* B3 AlSb(110)/cubic NaBr(100) junction: r2SCAN+rVV10 work of separation 0.262 J/m², shortest distance across 2.61 Å, interface dipole 1.35 eV
* hexagonal TaS2(0001)/cubic ZrN(100) junction: r2SCAN+rVV10 work of separation 2.02 J/m², shortest distance across 2.63 Å, contact potential 3.94 eV
* bct In(110)/MgCu2-type YNi2(100) junction, coincidence cell 3: r2SCAN+rVV10 work of separation 2.57 J/m², shortest distance across 2.54 Å, contact potential 0.0705 eV
* rhombohedral Ti5Al2C3(0001)/rutile-type RuO2(101) junction: r2SCAN+rVV10 work of separation 5.50 J/m², shortest distance across 1.91 Å, contact potential -0.526 eV
* tetragonal SnO(001)/rhombohedral La2GeI2(0001) junction: r2SCAN+rVV10 work of separation 0.212 J/m², shortest distance across 4.05 Å, interface dipole -0.301 eV
* orthorhombic CuSbS2(001)/cubic InP(100) junction: r2SCAN+rVV10 work of separation 0.701 J/m², shortest distance across 2.21 Å, interface dipole 0.205 eV
* cubic ScAl3(110)/hexagonal MnSb(10-10) junction: r2SCAN+rVV10 work of separation 1.81 J/m², shortest distance across 2.81 Å, contact potential -1.03 eV
* Pm-3m TmMg(100) on P4/nmm Ba2OTe(001): r2SCAN+rVV10 (remark: this method failed a lab check: work of separation) work of separation 0.620 J/m²
* orthorhombic LaScO3(100)/cubic AlP(110) junction: r2SCAN+rVV10 work of separation 1.92 J/m², shortest distance across 1.78 Å, interface dipole -1.48 eV
* body-centered cubic Li(110)/full-Heusler Co2MnAl(110) junction: r2SCAN+rVV10 work of separation 2.05 J/m², shortest distance across 2.42 Å, contact potential -1.51 eV
* MgCu2-type HfMo2(110)/rhombohedral NaInSe2(01-12) junction: r2SCAN+rVV10 (remark: this method failed a lab check: work of separation) work of separation 2.48 J/m²
* body-centered cubic Li(100)/orthorhombic NiGe(001) junction: r2SCAN+rVV10 work of separation 2.38 J/m², shortest distance across 2.43 Å, contact potential -1.53 eV